DFT results

Task: estimate the r²SCAN result for Co4Fe3Ge2 (P-3m1) (elements: metals).
Answer: ΔE for the lowest-energy site swap of two unlike atoms -0.13 eV

Task: estimate the r2SCAN+rVV10 result for CoLaSb2 (P4/nmm) (remark: another defect is cheaper).
Answer: ΔE for the lowest-energy site swap of two unlike atoms 2.74 eV

Q: What does r²SCAN give for Co2Ge2Th (I4/mmm)?
A: The ΔE for the lowest-energy site swap of two unlike atoms is 2.06 eV.

Q: What does r²SCAN give for InO9V3 (C2/c)?
A: The ΔE for the lowest-energy site swap of two unlike atoms is 2.57 eV.

Task: estimate the r²SCAN result for Fe2Mn13 (C2/m) (elements: metals).
Answer: ΔE for the lowest-energy site swap of two unlike atoms -0.10 eV

Q: What does HSE give for chalcopyrite MgSb2Sn?
A: The ΔE for the lowest-energy site swap of two unlike atoms is 0.70 eV.

Q: What does r²SCAN give for Zr3AlN (Cmcm)?
A: The ΔE for the lowest-energy site swap of two unlike atoms is 3.31 eV.

Task: estimate the r2SCAN+rVV10 result for Ag2BiCsS3 (P21/c).
Answer: ΔE for the lowest-energy site swap of two unlike atoms 1.27 eV

Task: estimate the r2SCAN+rVV10 result for AsS2Sb2 (C2/m).
Answer: ΔE for the lowest-energy site swap of two unlike atoms 0.29 eV

Q: What does r²SCAN give for AgGaS4Zn2 (I-4) (elements: metals)?
A: The ΔE for the lowest-energy site swap of two unlike atoms is 0.18 eV.

Q: What does r2SCAN+rVV10 give for Ge4Se3Te (R3m) (elements: metals)?
A: The ΔE for the lowest-energy site swap of two unlike atoms is 1.19 eV.

Q: What does r2SCAN+rVV10 give for Tl2HgSiTe4 (I-42m)?
A: The ΔE for the lowest-energy site swap of two unlike atoms is 0.46 eV.

Q: What does r2SCAN+rVV10 give for chalcopyrite As2MgSi?
A: The ΔE for the lowest-energy site swap of two unlike atoms is 1.74 eV.

Q: What does r2SCAN+rVV10 give for AgGaHg2S4 (Pmn21) (elements: metals)?
A: The ΔE for the lowest-energy site swap of two unlike atoms is 0.19 eV.

Q: What does r²SCAN give for ZnInGaO4 (R3m)?
A: The ΔE for the lowest-energy site swap of two unlike atoms is -0.17 eV.

Q: What does GGA-PBEsol give for GaLu2Ni2 (Immm) (elements: metals)?
A: The ΔE for the lowest-energy site swap of two unlike atoms is 0.85 eV.